{"formula": "AlBNP", "sg": "P6̄m2, no. 187", "case": "uniaxial strain ∥ [112̄0]: +2%", "xc": "PBE+D3(BJ)", "mean transverse strain [%]": -0.389}
{"formula": "MnFe₆Pt₂Pd", "sg": "P4mm, no. 99", "case": "uniaxial strain ∥ [001]: -0.5%", "xc": "PBEsol", "mean transverse strain [%]": 0.211}
{"formula": "defect chalcopyrite CdGa₂Te₄", "case": "uniaxial strain ∥ [001]: +1.5%", "xc": "PBE", "mean transverse strain [%]": -0.561}
{"formula": "Cs₄SnPI₃", "sg": "P6̄m2, no. 187", "case": "uniaxial strain ∥ [0001]: +0.5%", "xc": "PBE", "mean transverse strain [%]": -0.163}